First-principles data

PBE+D3(BJ) gives a sheet of HfSn2SSe5 (Cm) (1 layer) (remark: doubtful) an electron affinity of 5.55 eV.